SevenNet-l3i5 (machine-learned potential) gives laitakarite (Bi4Se3) in R-3m (remark: doubtful: it includes the strain energy of another functional's geometry) a formation energy from the elements of -0.27 eV atom⁻¹. r2SCAN+rVV10 predicts that GeHg2SnO5 in No. 156 (1.5 GPa) has a DOS within ~0.2 eV of EF of 0.157 states/eV per atom. DFT (PBEsol) gives InSc2YN4 in No. 47 (+3% (100) biaxial strain, out-of-plane dimension fixed) a mean NN distance of 2.325 Å, a minimum first-shell distance around N of 2.309 Å and a longest N bond length in the first coordination shell of 2.406 Å. DFT (PBEsol) gives Hf2Ti2N3 in R3m (on the lattice of Hf2Zr2N3) a mean NN distance of 2.216 Å and an average Ti-site bond length (6 nearest neighbors) of 2.241 Å.